First-principles data

mBEEF gives ordered PdTe1.75Se0.25 [P3m1, trigonal] a formation energy per atom of -0.4 eV/atom.